With r2SCAN, we obtain for Li2SiO3 (dilithium metasilicate) (space group Cmc2_1) a calculated energy band gap of 6.0 eV.